DFT results

Compound	Case	Functional	Remark	Result
Sc_Ti in Al$_3$Ti(110) (Al-terminated, site depth 1.3 Å)	-	r²SCAN+rVV10 on rescaled rev-vdW-DF2 geometries	the same calculation in rev-vdW-DF2 missed its lab check on pure metals	energy to replace one titanium atom with scandium using the elemental solids as reservoirs 0.26 eV; solute segregation energy (zero at the corresponding site 4.0 Å deep, negative where this site is more stable) -0.01 eV
amorphous indium gallium zinc oxide with an atomic ratio of In:Ga:Zn = 1:1:4	In atom (bonded to 5 O; to 6 O without the defect; 3.07 Å from the defect) at an O vacancy (charge 0; the missing O was bonded to 2 In and 2 Zn; nearest metals In at 1.5 Å, Zn at 1.8 Å, Zn at 2.2 Å, Ga at 3.0 Å and In at 3.1 Å)	LAK on r²SCAN geometries	such values missed their lab check, which had only other elements; a learned potential made the glass	C_Q (e²qQ/h) of ¹¹⁵In 218 MHz